At the DFT (r2SCAN) level, the (10-11) surface of RuPt in R-3m (7.0 Å film) shows a surface energy of 2.35 J m⁻². At the hybrid DFT (HSE06) level, the (11-20) facet of BaAuO2 in P6_3/mmc (8.4 Å film) (remark: doubtful: it includes the strain energy of another functional's geometry) shows a surface energy of 0.29 J m⁻². At the DFT (PBEsol) level, the (001) facet of CrAsTe in P2_13 (9.4 Å film) shows a surface energy of 0.82 J m⁻². According to SevenNet-l3i5 (machine-learned potential), the (001) facet of PtSbAs in P2_1/c (6.3 Å film) has a surface energy of 0.58 J m⁻². At the rev-vdW-DF2 level, the (110) facet of TiAuZn2 in F-43m (4.4 Å film) (remark: doubtful: it includes the strain energy of another functional's geometry) shows a surface energy of 1.31 J m⁻². At the DFT (PBEsol) level, the (100) facet of Cs2CdGeTe4 in I-42m (13.5 Å film) shows a surface energy of 0.18 J m⁻². At the HISS level, the (110) facet of MgNi2Al in Fm-3m (4.1 Å film) (remark: doubtful: it includes the strain energy of another functional's geometry) shows a surface energy of 1.38 J m⁻². According to DFT (PBEsol), the (11-20) facet of Cs2PtF6 in P-3m1 (9.3 Å film) has a surface energy of 0.30 J m⁻². At the BLYP level, the (10-10) facet of PdAuIn2 in P-3m1 (7.3 Å film) (remark: doubtful: it includes the strain energy of another functional's geometry) shows a surface energy of 0.47 J m⁻². At the optPBE-vdW level, the (010) facet of BaAu2GeTe4 in I222 (11.9 Å film) (remark: doubtful: it includes the strain energy of another functional's geometry) shows a surface energy of 0.24 J m⁻². At the hybrid DFT (HSE06) level, the (100) facet of CdZn2STe2 in Imm2 (12.6 Å film) shows a surface energy of 0.22 J m⁻². At the r²SCAN+D4 level, the (100) facet of SrZn2Al5 in Immm (10.4 Å film) shows a surface energy of 0.88 J m⁻².